(001) face of monoclinic HfO2, reconstructed while bare and then modified by replacing O with 2 Br at 0.9 per nm², recoil ejection of HfBr from the surface, kick along the outward normal to the group HfBr as a whole with ligands that it shared with its neighbours, which has 5 Hf-O and 2 Br-Hf bonds to the surface and whose Hf lies 1.92 Å below the highest atom, 1.06 nm² cell at 0 K; PBEsol on r2SCAN geometries (remark: not checked against measurements); energy cost of removing a neutral HfBr group with both fragment and surface held rigid: 21.61 eV
Si(110), with one H on each top Si atom, then modified (H replaced by F: 0.8 per nm²), recoil ejection of SiF from the surface, kick along the outward normal to the group SiF as a whole, which has 3 Si-Si bonds to the surface and whose Si lies 1.31 Å below the highest atom, 1.25 nm² cell at 0 K; RPBE on r2SCAN geometries (remark: the same calculation in r2SCAN missed its lab check on differences between elements' cohesive energies); energy cost of removing a neutral SiF group with both fragment and surface held rigid: 5.82 eV